{"formula": "Ti2AuCuSi4", "sg": "P-4m2", "xc": "DFT-PBEsol", "lattice parameter a [Å]": 3.620, "lattice constant c [Å]": 8.654, "density [g/cm^3]": 6.860, "mean NN distance [Å]": 2.570, "minimum distance from Cu to its nearest neighbors [Å]": 2.546, "longest Cu–neighbour distance in the first coordination sphere [Å]": 2.560}